First-principles data

## interstitial O2 molecule in a-InGaZnO of composition In:Ga:Zn = 4:2:3, at a site beside a void where it rests at charge 0 as a triplet O2 molecule, with O bonded to Zn at 2.32 Å, Zn at 2.37 Å, and O bonded to Zn at 2.23 Å, Fermi level at the conduction band minimum, against O2 gas
DD-PBE0 results
remark: a learned potential made the glass; not checked against measurements, and a related check on crystals missed; without dispersion; one site in one model
defect formation energy, q = -2: -0.27 eV

## Hf(HCl)(NH2)CpCl adsorbed on Hf/N-terminated HfN(100)
optB88-vdW//rev-vdW-DF2 results
remark: the same calculation in rev-vdW-DF2 missed its lab check; some starts fell apart, so it may be short-lived
formation energy relative to Hf(s), CH4(g), HCl(g), NH3(g) and H2(g): -0.01 eV

## an N vacancy near the interface of SiO2 on GaN(1-100), 0.5 Å into the GaN from interface 1, at a site bonded to 3 Ga + 1 Si, Fermi level at the VBM of GaN, against N2 molecules
HSE06 results
remark: one site in one model; the defect moves or rebonds away from this site; includes a wider rearrangement of the stack; not checked against measurements
formation energy (q = +3): -2.50 eV

## H_i near the interface between amorphous SiO2 and β-Ga2O3(-201), 1.6 Å into the amorphous SiO2 from interface 2, bonded to 1 O at charge +1, bonded to 1 Ga at charge -1, Fermi level at the VBM of β-Ga2O3, against H2 molecules
r2SCAN results
remark: one site in one model; its depth differs with its charge; not checked against measurements
formation energy (q = +1): -3.30 eV

## interstitial H near the a-La2O3/a-HfO2 interface, site in a-La2O3 at 0.7 Å from interface no. 1, bound to 1 O in the +1 state and to 1 Hf plus 2 La in the -1 state, Fermi energy at the a-La2O3 valence band edge, vs. H2 molecules
HISS results
remark: one site in one model; its depth differs with its charge; not checked against measurements
formation energy (q = +1): -2.84 eV

## a Ga vacancy near the interface of pseudomorphic Al0.25Ga0.75N on GaN(0001), 1.0 Å into the Al0.25Ga0.75N from interface 2, the N face, (000-1), of GaN against Al0.25Ga0.75N, at a site bonded to 4 N, Fermi level at the VBM of GaN, against α-Ga
HISS results
remark: one site in one model; a broken-symmetry spin state; a hybrid's energy for a metal is a doubtful reference; not checked against measurements
formation energy (q = +1): 6.75 eV

## SiH3SiH2SiH2* on Si-terminated RhSi(011) (MnP prototype, b < a < c) at a preadsorbed Cl coverage of 8.8 nm⁻², slab cell with a surface area of 1.58 nm²
optB88-vdW//rev-vdW-DF2 results
remark: the same calculation in rev-vdW-DF2 missed its lab check on clean surfaces
formation energy with SiH4(g) and H2(g) as reference states: -1.28 eV
adsorption energy penalty vs. the clean surface (positive = weaker binding): 0.26 eV

## CH3O adsorbed on Ru(0001) with a precoverage of 2.9 PF3 nm⁻², slab cell with a surface area of 1.02 nm²
rev-vdW-DF2 results
remark: this method missed its lab check on clean surfaces
formation energy E_f with respect to gaseous CH4, H2O and H2: 0.30 eV
adsorption energy penalty vs. the clean surface (positive = weaker binding): -0.04 eV

## O vacancy near the interface of HfO2/SiO2 on Si(001) (model 2), 3.1 Å into the amorphous HfO2 from interface 3, the second interface of SiO2 with HfO2, at a site bonded to 3 Hf, Fermi level at the VBM of Si, against O2 molecules
HSE06 results
remark: one site in one model; not converged with the cell's size; not checked against measurements
formation energy (q = +1): 4.81 eV

## interstitial oxygen in amorphous indium gallium zinc oxide (In:Ga:Zn = 2:1:2), where the defect of charge 0 is a peroxide species, first O coordinated to Ga at 1.88 Å and In at 2.24 Å, second to In at 2.19 and 2.24 Å, EF at the bottom of the conduction band, with respect to 1/2 O2
DD-PBE0 results
remark: a learned potential made the glass; not checked against measurements, and a related check on crystals missed; one site in one model
defect formation energy, q = 0: 0.95 eV

## atomic Al adsorbed on Al-terminated RuAl(100) precovered with 14.9 Al per nm², slab cell with a surface area of 1.61 nm²
rev-vdW-DF2 results
remark: this method missed its lab check on clean surfaces; the layer is metastable
ΔEf (reference: Al(s)): -0.02 eV

## Al(CH3CH(CH2)CH3)Cl adsorbed on Al-terminated NiAl(100)
rev-vdW-DF2 results
remark: this method missed its lab check
formation energy referenced to solid Al and gas-phase CH4, HCl and H2: -0.25 eV

## extra oxygen atom in an interstitial position near the SiO2/SiC(1-100) boundary (4H polytype), in a-SiO2, 0.1 Å from interface 2, nearest neighbours 3 Si (q = +2) and 2 Si (q = -2), EF at the top of the 4H-SiC valence band, vs. O2 molecules
HISS results
remark: one site in one model; includes a wider rearrangement of the stack; the defect moves or rebonds away from this site; its depth differs with its charge; not checked against measurements
formation energy (q = +2): -4.08 eV

## SiBr3 adsorbed on Si-terminated Mo5Si3(110)
RPBE//rev-vdW-DF2 results
remark: the same calculation in rev-vdW-DF2 missed its lab check
formation energy E_f with respect to gaseous HBr, SiH4 and H2: -1.85 eV

## CH adsorbed on Al/Co-terminated CoAl(110) precovered with 4.4 AlCl per nm², 0.91 nm² cell
RPBE//rev-vdW-DF2 results
remark: the same calculation in rev-vdW-DF2 missed its lab check on clean surfaces
formation energy with CH4(g) and H2(g) as reference states: 1.33 eV
adsorption energy penalty vs. the clean surface (positive = weaker binding): 0.09 eV

## gallium vacancy in the vicinity of the interface between a pseudomorphic Al0.5Ga0.5N layer and GaN(0001), 6.2 Å inside GaN from interface 1 (GaN Ga face (0001) against Al0.5Ga0.5N), bonded to 4 N, EF at the top of the GaN valence band, μ_Ga = μ(α-Ga)
HISS results
remark: one site in one model; a hybrid's energy for a metal is a doubtful reference; not checked against measurements
formation energy (q = 0): 7.98 eV
formation energy (q = -1): 9.78 eV
formation energy (q = -2): 12.06 eV
formation energy (q = -3): 14.76 eV

## PH2 on Al-terminated Ni2Al3(10-11)
RPBE//rev-vdW-DF2 results
remark: the same calculation in rev-vdW-DF2 missed its lab check
formation energy with PH3(g) and H2(g) as reference states: -1.11 eV

## In replacing Si near the interface of an amorphous SiO2 layer on amorphous InGaZnO4, 1.4 Å into the amorphous SiO2 from interface 1, at a site bonded to 4 O, Fermi level at the VBM of amorphous InGaZnO4, against tetragonal In and Si
HSE06 results
remark: one site in one model; a hybrid's energy for a metal is a doubtful reference; not checked against measurements
formation energy (q = +1): 7.22 eV
formation energy (q = 0): 7.60 eV
formation energy (q = -1): 8.28 eV

## AlClI adsorbate on Al/Cu-terminated θ-phase CuAl2(101)
rev-vdW-DF2 results
remark: this method missed its lab check
formation energy referenced to solid Al and gas-phase HCl, HI and H2: -3.04 eV

## interstitial oxygen in amorphous indium gallium zinc oxide (In:Ga:Zn = 1:1:2), site hosting a peroxide anion at net defect charge 0, cation–O distances 1.93 Å (Ga) and 2.04 Å (Zn) for one atom, 1.89 Å (Ga) and 1.97 Å (Zn) for the other, electron chemical potential at the CBM, ½O2 reference state
HSE06 results
remark: a learned potential made the glass; not checked against measurements, and a related check on crystals missed; one site in one model
defect formation energy, q = -2: -1.69 eV

## an O vacancy near the interface of HfO2 on GaAs(110), 0.8 Å into the amorphous HfO2 from interface 1, the upper (110) face of GaAs against HfO2, at a site bonded to 1 Ga + 2 Hf, Fermi level at the VBM of GaAs, against O2 molecules
HSE06 results
remark: one site in one model; not converged with the cell's size; not checked against measurements
formation energy (q = -1): 6.18 eV
formation energy (q = -2): 7.22 eV

## La replacing Al near the interface of an amorphous Al2O3 layer on amorphous InGa3Zn2O8, 0.4 Å into the amorphous InGa3Zn2O8 from interface 1, at a site bonded to 5 O, Fermi level at the VBM of amorphous InGa3Zn2O8, against double hcp La and fcc Al
r2SCAN results
remark: one site in one model; not converged with the cell's size; not checked against measurements
formation energy (q = 0): 1.36 eV

## interstitial O near the a-Al2O3/a-SiO2 interface, d = 2.0 Å from interface 1 into the a-Al2O3, q = +2: bonded to 3 Al, q = -2: bonded to 4 Al, Fermi level at the valence-band maximum of amorphous Al2O3, relative to O2 molecules
HSE06 results
remark: one site in one model; includes a wider rearrangement of the stack; not converged with the cell's size; not checked against measurements
formation energy (q = -1): 2.60 eV

## CH3CHI on Cp-precovered Ir(111) (1.9 Cp/nm²), slab cell with a surface area of 1.61 nm²
rev-vdW-DF2 results
remark: this method missed its lab check on clean surfaces; the layer has a lower arrangement that the search missed
formation energy E_f with respect to gaseous CH4, HI and H2: 0.64 eV

## OH adsorbed on I-precovered Mo(110) with 5.3 I atoms per nm², slab cell with a surface area of 1.12 nm²
rev-vdW-DF2 results
remark: this method missed its lab check on clean surfaces; the layer rearranges into a higher form than its reference, and a lower one may exist
formation energy with H2O(g) and H2(g) as reference states: -0.98 eV
adsorption energy penalty vs. the clean surface (positive = weaker binding): 0.43 eV

## interstitial H near the interface of pseudomorphic Si on Si0.75Ge0.25(001), 2.7 Å into the Si0.75Ge0.25 from interface 1, bonded to 2 Si at charge +1, bonded to 1 Si at charge -1, Fermi level at the VBM of Si0.75Ge0.25, against H2 molecules
r2SCAN results
remark: one site in one model; not checked against measurements
formation energy (q = +1): 1.21 eV
formation energy (q = 0): 1.64 eV
formation energy (q = -1): 1.95 eV

## interstitial O near the HfO2/Si(001) interface, 7.1 Å into the amorphous HfO2 from interface 2, the lower (001) face of Si against HfO2, bonded to 2 Hf + 1 O at charge 0, bonded to 3 Hf at charge -2, Fermi level at the VBM of Si, against O2 molecules
HISS results
remark: one site in one model; includes a wider rearrangement of the stack; not converged with the cell's size; its depth differs with its charge; not checked against measurements
formation energy (q = -2): -0.99 eV

## SiH3 adsorbed on Si-terminated IrSi(011) (axes b < a < c) precovered with 5.7 F per nm², 1.57 nm² cell
RPBE//rev-vdW-DF2 results
remark: the same calculation in rev-vdW-DF2 missed its lab check on clean surfaces; the surface itself rearranges; the layer rearranges into a lower form than its reference; an adsorbed state may be short-lived
formation energy with SiH4(g) and H2(g) as reference states: -0.86 eV

## vacancy on the Ga site near the interface of SiO2 on both polar surfaces of Al0.25Ga0.75N, 3.9 Å into the Al0.25Ga0.75N from interface 2, the N face, (000-1), of Al0.25Ga0.75N against SiO2, at a site bonded to 4 N, Fermi level at the VBM of Al0.25Ga0.75N, against α-Ga
HISS results
remark: one site in one model; a hybrid's energy for a metal is a doubtful reference; not checked against measurements
formation energy (q = 0): 7.95 eV
formation energy (q = -1): 9.78 eV

## SiH2Cl adsorbed on Ni/Si-terminated NiSi(111) precovered with 7.8 Ni per nm², 1.16 nm² cell
rev-vdW-DF2 results
remark: this method missed its lab check on clean surfaces; an adsorbed state may be short-lived
formation energy E_f with respect to gaseous SiH4, HCl and H2: -2.59 eV
adsorption energy penalty vs. the clean surface (positive = weaker binding): -0.83 eV

## O interstitial near the m-HfO2(001)/a-SiO2 interface, in a-SiO2, 5.5 Å from interface 1, bonded to 1 O when q = +2 and to 2 Si when q = -2, EF − E_VBM(m-HfO2) = 0, O2 molecular reference
r2SCAN results
remark: one site in one model; not converged with the cell's size; its depth differs with its charge; not checked against measurements
formation energy (q = -2): 3.55 eV

## near-interfacial H_i defect in the a-Al2O3/single-layer MoS2 heterostructure, 6.5 Å into the amorphous Al2O3 from interface 1, bonded to 1 O at charge +1, bonded to 2 Al at charge -1, Fermi level at the VBM of monolayer MoS2, against H2 molecules
HSE06+D3(BJ) results
remark: one site in one model; its depth differs with its charge; not checked against measurements
formation energy (q = -1): 2.54 eV